Simulation summary

Task: estimate the r²SCAN result for a Si dangling bond (backed by two C and one N) with Sb substituted for the Si, near the interface of nitrided SiO$_2$ on 4H-SiC(11$\bar{2}$0) (0.7 Å into the 4H-SiC from interface 2) (remark: one site in one model; shallow levels aren't counted).
Answer: stable charge state across the 4H-SiC band gap 0.00 e